r2SCAN on HSE06 geometries predicts that a complex of potassium at an interstitial site and carbon replacing silicon in α-quartz SiO₂ (charge 0, spin 1/2, about C1 symmetry, nucleus: K with 7 O at 2.35 to 2.80 Å and 1 C at 3.04 Å, part of the defect, 3.04 Å from the atom with the most spin) (remark: the isotropic part lacks core polarization) has an isotropic ³⁹K hyperfine coupling a of 3.96 MHz and an anisotropic ³⁹K hyperfine constant b (A∥ = a + 2b) of 0.23 MHz.